DFT results

Task: estimate the harmonic transition-state theory on r2SCAN+rVV10//rev-vdW-DF2 result for the reaction Ru(Me-amd)2* → Ru(CH3NC(CH3)NCH2)(Me-amd)* + H* on Ru(10-15) (Me-amd: N,N'-dimethylacetamidinate) (remark: the same calculation in rev-vdW-DF2 missed its lab check on barriers; the barrier may be far too high, as the path may not begin at the reactant's lowest pose).
Answer: log10 of the forward rate constant in s⁻¹ (200 °C) 7.6, log10 of the forward rate constant in s⁻¹ (300 °C) 8.5, log10 of the forward rate constant in s⁻¹ (400 °C) 9.2 and log10 of the backward rate constant in s⁻¹ (300 °C, per site at unit coverages) 4.1

Q: What does DFT (PBEsol) give for the band of the O-H stretch of hydrogen-bonded OH bonded to Ga and In (one mode per cell) at the reacting site after the step O-MoO2Cl* + H2O → O-MoO2(OH)* + HCl (earlier: MoO2Cl2 binds at O-H and loses Cl as HCl) on amorphous InGaZnO$_{4}$ with 6.9 OH/nm² (1.2 nm² cell) (remark: not checked against measurements; one small patch, and a learned potential made the glass; the product may have lower forms)?
A: The infrared intensity (per cell, field normal to the surface) is 42 km/mol.